[r2SCAN] orthorhombic CsPH2 (Imm2): hole effective mass (harmonic mean over directions) = 0.760 m₀
[HSE06] NaSe3 (Imm2): formation enthalpy = -0.40 eV/atom
[HSE06] YCuOS (P4/nmm), on the lattice of YCuOSe: theoretical E_gap = 2.51 eV
[PET-OMat-S+D3(BJ) (machine-learned potential)] monoclinic GaPS2Se2 (C2): cell volume per atom = 23.5 Å³/atom
[HISS] ScVO2Br2 (Pmm2): theoretical E_gap = 3.44 eV
[r²SCAN+SOC] monoclinic KInSTe (Cc): formation enthalpy = -1.00 eV/atom
[PBEsol] monoclinic ZrSi2O6 (Cm), with the lattice vectors of ZrTi2O6: theoretical Eg (direct) = 3.229 eV
[LDA] tetragonal Cs2CaCl2I2 (I4/mmm): effective mass of electrons = 0.32 m₀
[r2SCAN] VFeRhPt (Pmmm), +1% uniaxial strain along [001] (remark: doubtful): mean density of states in a window of roughly ±0.2 eV centred on EF = 0.507 states/eV per atom, average vF = 3.917 10⁵ m/s, spin polarisation near the Fermi level = -75.41 %, largest single-site spin moment (m_max) = 3.160 μ_B, E(ε) − E(0) = 0.920 meV atom⁻¹, stress along the uniaxial loading direction (positive for tension) = 2.035 GPa
[PET-OMat-S (machine-learned potential)] monoclinic VNi5 (C2/m), +1% uniaxial deformation along [001]: cell volume per atom = 11.1 Å³/atom
[N12] tetragonal Cd4SSe2Te (I-42m): hole effective mass (harmonic mean over directions) = 0.203 m₀
[r2SCAN] cubic Rb2NaAlCl6 (Fm-3m): 50th-percentile optical transition energy = 10.88 eV
[WC] trigonal SrYAu2Zn2 (P-3m1): mean density of states in a window of roughly ±0.2 eV centred on EF = 0.650 states/eV per atom
[r2SCAN] tetragonal Ca4CoCuAg2N2 (I4/mmm), with the lattice vectors of Sr4CoCuAg2N2: mean density of states in a window of roughly ±0.2 eV centred on EF = 0.445 states/eV per atom, spin polarisation near the Fermi level = -24.73 %, largest single-site spin moment (m_max) = 1.671 μ_B
[TM] cubic ScNi2In (Fm-3m): cell volume per atom = 14.9 Å³/atom
[PBEsol] orthorhombic TiPtAu2 (Cmcm): formation enthalpy = -0.47 eV/atom
[HSE06+BSE] CsNa2BiBr6 (R3), -2.4% biaxial strain in the (0001) plane: binding energy Eb of the lowest-energy direct exciton = 1.172 eV, spectral position of the lowest-energy bright exciton = 3.370 eV, n(589 nm) with excitonic effects = 2.160
[rVV10] ZrPb2S5Se (P3m1) (remark: doubtful: the gap is so narrow that the bands may be crossed or inverted): theoretical E_gap = 0.07 eV
[vdW-DF3-opt1] Mg2Cd3ZnTe6 (P-4m2): cell volume per atom = 32.7 Å³/atom
[PBEsol] GaAsO4 (I-4): formation enthalpy = -1.47 eV/atom [experimental value: GaAsO4 (P3121): formation enthalpy -240.6 kcal/mol (298 K)]
[MACE-MPA-0 (machine-learned potential)] tetragonal HfTaCd (P4/nmm) (remark: doubtful: it relaxed to a cell whose proportions differ from the given one's by over 8%): G_VRH = 31.64 GPa, modulus of elasticity (Hill average) = 84.66 GPa, elastic modulus C11 = 127.2 GPa, elastic modulus C12 = 71.00 GPa, elastic modulus C13 = 78.53 GPa, elastic modulus C33 = 88.41 GPa
[PBEsol] trigonal ScCu3Al2O6 (P-3m1): elastic modulus C33 = 510.5 GPa, elastic modulus C44 = 30.52 GPa, Poisson's ratio (Voigt–Reuss–Hill average) = 0.329, longitudinal sound velocity vl (polycrystalline) = 7.130 km/s, polycrystalline transverse sound velocity = 3.602 km/s, θD from the mean sound velocity = 544.3 K
[LDA] rhombohedral LiIBr2 (R-3m): formation enthalpy = -1.13 eV/atom
[bond-order (force field)] orthorhombic Cd3ZnTe4 (Amm2), +3% [100] uniaxial strain, lateral dimensions fixed: lowest ω_opt(Γ) (< 0 if imaginary) = 49.44 cm^-1